Simulation summary

LAK on r2SCAN geometries gives an In atom (bonded to 5 O; 3.84 Å from the defect) at interstitial H (charge -1; as a hydroxyl; nearest metals Zn at 2.4 Å, Zn at 2.5 Å, Zn at 2.6 Å, In at 3.3 Å and Ga at 3.4 Å) in a-InGaZnO4 at a low density of 5.53 g/cm³ (remark: such values missed their lab check, which had only other elements; a learned potential made the glass; it may ionize in a larger cell; metals trap two of the electrons, and in HSE06 such forms are almost never as stable as charge +1; includes a lasting rearrangement of the glass) a ¹¹⁵In quadrupole coupling C_Q (eQV_zz/h) of 269 MHz.